{"formula": "orthorhombic RhNi₃Si₂", "sg": "Pmc2₁", "xc": "SevenNet-l3i5 (machine-learned potential)", "remark": "without LO-TO splitting", "highest zone-center phonon frequency [cm⁻¹]": 414}
{"formula": "orthorhombic Cu₃SbS₄", "sg": "Fmm2", "xc": "HSE", "remark": "doubtful", "computed band gap [eV]": 0.5, "measured": "Cu3SbS4 (famatinite, I-42m): band gap = 0.74 eV (298 K)"}
{"formula": "PtAg2", "sg": "P2/m", "xc": "PET-OMat-S (machine-learned potential)", "formation energy [eV per atom]": 0.0}
{"formula": "tetragonal DyNi₂P₂", "sg": "I4/mmm", "case": "(100) slab, 3.8 Å film", "xc": "r²SCAN", "remark": "doubtful: the cell isn't fully relaxed", "density of states within about 0.2 eV of the Fermi level [states/eV per atom]": 0.919, "spin polarisation near the Fermi level [%]": -55.89, "largest spin moment on one atom [μB]": 4.607}